{"compound": "niobium mononitride (NbN)", "space_group": "#187", "system": "Sn_i diffusion", "method": "DFT (r2SCAN)", "Bader charge on Sn in the most stable configuration [e]": -0.10, "m_Sn, lowest-energy state [μB]": 0, "defect relaxation volume in the ground state [Å³]": 30.2, "minimum Sn-N distance in the ground state [Å]": 2.01, "minimum Sn-Nb distance in the ground state [Å]": 2.47}
{"compound": "dinickel silicide (Ni2Si)", "space_group": "#62", "system": "Sn_i diffusion, lattice parameters b < a < c", "method": "DFT (r2SCAN)", "q_Bader(Sn) at the transition state [e]": 0.47, "magnetic moment of Sn at the transition state [μB]": 0, "saddle-point relaxation volume [Å³]": 33.1, "minimum Sn-Ni distance at the transition state [Å]": 2.27, "minimum Sn-Si distance at the transition state [Å]": 2.45}